Computed values

formula; space group; system; functional; net spin moment [μB per atom]; experiment
Ti2NbVO8; Pmmm; -1.5% biaxial strain in the (001) plane, other dimensions held; GGA-PBE; 0.1; -
K₂Mn₂Ge₂O₇; P3̄1m; -; PBE+U; 0.0; -
CaLaNi2O6; Fm-3m; -; r²SCAN; 0.1; -
CoFe; Pm3̄m; at a pressure of 6 GPa; r²SCAN; 2.4; CoFe (Pm-3m) at ambient pressure: saturation moment per atom = 2.4 μB (nearly complete atomic order)